r2SCAN meta-GGA predicts that cubic SnK2Cl6 in No. 225 (remark: doubtful) has a direction-averaged hole mass mh (harmonic mean) of 1.452 m_0.